Sc₂TiB₆ (space group P3̄1m), Lu on the Sc site, 1 in 12 by MS0 (remark: doubtful: it includes the strain energy of another functional's geometry) → energy of substitution 0.63 eV
sodium zinc arsenate (space group I4̄), Hg on the Zn site, 1 in 5 by hybrid DFT (HSE06) → calculated largest energy gap near the Fermi level 4.258 eV, calculated HOMO-LUMO gap 4.258 eV